{"compound": "hydroxylated monoclinic HfO2(-111), with 2.3 terminal OH and 2.3 bridging OH per nm²", "system": "reaction O-H* + Sb(OEt)3 → O-Sb(OEt)2* + EtOH (first ligand exchange), 1.31 nm² cell", "method": "r2SCAN+rVV10", "remark": "this method missed its lab check on barriers; other bonds change too; the path ends above the lowest product, and the step's own rise may be far lower; the saddle may be that of another motion", "overall barrier (largest rise from any state to a later one, desorption included) [eV]": 1.36}